Computed values

Compound & System & Method & Remark & Relative weight of the specified vibration in the band [%] \\
\hline
amorphous SiO2 with a surface OH density of 4.1 nm⁻² & band of the bend of OH bonded to Si (mixed with the motion of the slab's own bonds; the higher in wavenumber of 2 such; one mode per cell) at the reacting site before the step O-H* + SiHCl3 → O-SiHCl2* + HCl, lateral cell size 1.5 nm² & r2SCAN+rVV10 & one small patch, and a learned potential made the glass; less sure, as it couples to atoms that were held & 66 \\